At the DFT-r2SCAN level, an O atom (bonded to 3 In at 2.08 to 2.13 Å) in amorphous InGaZnO4 (defect-free, quenched sample 6) (remark: such values missed their lab check; a learned potential made the glass) shows a ¹⁷O quadrupolar coupling constant C_Q of 5.23 MHz and a quadrupolar asymmetry parameter η$_Q$ of 0.35.

At the DFT-r2SCAN level, an O atom (bonded to 4 In; 3.38 Å from the defect) at interstitial H (charge +1; as a hydroxyl; nearest metals In at 2.5 Å, In at 2.6 Å, In at 2.7 Å, In at 2.8 Å and In at 3.0 Å) in amorphous form of In$_2$O$_3$ (remark: such values missed their lab check; a learned potential made the glass) shows a ¹⁷O quadrupolar coupling constant C_Q of -3.38 MHz and a quadrupolar asymmetry parameter η$_Q$ of 0.45.